Computed values

- ZnHgSeTe [C2]: r²SCANh (remark: doubtful: it includes the strain energy of another functional's geometry) ΔE_mix vs. I-42m Hg2SeTe and I-42m Zn2SeTe 9.853 meV/atom